ordered Sc<sub>0.5</sub>Ga<sub>0.5</sub>N (Pmn2<sub>1</sub>) was studied in PBEsol, where its volume equals 12.6 Å³ per atom.
CuInF<sub>4</sub> (C2/m) was studied in PBEsol, where its volume equals 14.0 Å³ per atom.